{"compound": "Zr4N4BrClI2", "space_group": "No. 40", "method": "rev-vdW-DF2", "configurational energy (Fmm2 ordering taken as zero) [meV/atom]": -1.727}
{"compound": "Cu2ZnTiS2Se2", "space_group": "No. 5", "method": "PBEsol", "configurational energy (Fmm2 ordering taken as zero) [meV/atom]": -0.021}
{"compound": "Cu2CdSnS2Se2", "space_group": "No. 7", "method": "r²SCAN", "configurational energy (Fmm2 ordering taken as zero) [meV/atom]": -1.690}
{"compound": "AgHg2InSe2S2", "space_group": "No. 8", "method": "PBEsol", "configurational energy (Fmm2 ordering taken as zero) [meV/atom]": -1.667}
{"compound": "Mg2Pt4AlGa3", "space_group": "C2", "method": "BEEF-vdW", "remark": "doubtful: it includes the strain energy of another functional's geometry", "configurational energy (Fmm2 ordering taken as zero) [meV/atom]": -0.541}
{"compound": "Cu2HgSnS2Se2", "space_group": "No. 5", "method": "LDA", "remark": "doubtful: it includes the strain energy of another functional's geometry", "configurational energy (Fmm2 ordering taken as zero) [meV/atom]": 0.031}
{"compound": "Ag2HgSnS2Se2", "space_group": "No. 8", "method": "HSE06", "remark": "doubtful: it includes the strain energy of another functional's geometry", "configurational energy (Fmm2 ordering taken as zero) [meV/atom]": -0.788}
{"compound": "In2Ga2Te3S", "space_group": "Cmcm", "method": "r²SCAN", "configurational energy (Fmm2 ordering taken as zero) [meV/atom]": -1.115}
{"compound": "Li2CdSiS2Se2", "space_group": "No. 6", "method": "LDA", "remark": "doubtful: it includes the strain energy of another functional's geometry", "configurational energy (Fmm2 ordering taken as zero) [meV/atom]": 1.208}
{"compound": "PbHg3S2Se2", "space_group": "No. 25", "system": "Aem2 order", "method": "HSE06", "configurational energy (Fmm2 ordering taken as zero) [meV/atom]": -2.511}
{"compound": "Li2CdGeSe2Te2", "space_group": "Ama2", "method": "PBEsol", "configurational energy (Fmm2 ordering taken as zero) [meV/atom]": 93.89}
{"compound": "AgAuAl", "space_group": "Cmmm", "method": "PET-OMat-S (machine-learned potential)", "configurational energy (Fmm2 ordering taken as zero) [meV/atom]": 16.85}